## NiAl₂S₄ [C2/m]
GGA-PBEsol results
magnetic moment: 0.0 μB/atom